Calculated properties

Compound	Symmetry	Functional	Remark	Net moment [μB/atom]
Ti5B8C	R-3m	DFT-r2SCAN	-	0.00
CoSiO4	No. 82	DFT-r2SCAN	-	0.00
Ti2BaO4	No. 62	r²SCAN+U	-	0.00
GaFeHf	No. 189	DFT-r2SCAN	-	0.82
SrY2S2F4	I4/mmm	DFT-r2SCAN	-	0.00
Au2Ca2O3	No. 25	DFT-r2SCAN	the magnetic order is undecided	0.00
RhCd3O6	No. 148	DFT-r2SCAN	-	0.30
VCuO3	No. 161	r²SCAN+U	-	0.00
Sr3Y2P4	Cmcm	DFT-r2SCAN	-	0.00
Sn7Fe3	No. 229	DFT-r2SCAN	-	0.00
Zn3O2S	No. 4	r²SCAN+rVV10	-	0.00
CuTiTeO5	P212121	r²SCAN+rVV10	-	0.00
Mn8Si	No. 148	DFT-r2SCAN	-	0.00
MnMoC	No. 14	DFT-r2SCAN	-	0.00
TiV5Ga2	P-4m2	DFT-r2SCAN	the magnetic order is undecided	0.19
CrRuTe3	Pm	r²SCAN+rVV10	the magnetic order is undecided	0.67
Tc8Ba7O24	No. 221	DFT-r2SCAN	-	0.00
CuBaSeS	No. 64	DFT-r2SCAN	-	0.00
GeIrF8	C2/c	r²SCAN+rVV10	the magnetic order is undecided	0.00
Zn3ScN3	R-3m	DFT-r2SCAN	-	0.00
WNbGaS5	No. 1	r²SCAN+rVV10	-	0.00
Al2HfS5	C2/m	r²SCAN+rVV10	-	0.00
GaCoCr2	No. 156	DFT-r2SCAN	-	0.07
Al6Pd3Fe2	No. 164	DFT-r2SCAN	-	0.00
YTaF8	Pc	r²SCAN+rVV10	-	0.00
SnHgSe	No. 67	r²SCAN+rVV10	-	0.00
Ga2ZnS4	No. 160	DFT-r2SCAN	-	0.00
W3Se5S5	No. 4	r²SCAN+rVV10	-	0.00
AlSi3N5	No. 36	DFT-r2SCAN	-	0.00
VCd4Na3S8	No. 81	DFT-r2SCAN	-	0.00
Y3InN4	Cmmm	DFT-r2SCAN	-	0.00
NbMn2Rh3	P-6m2	DFT-r2SCAN	-	0.00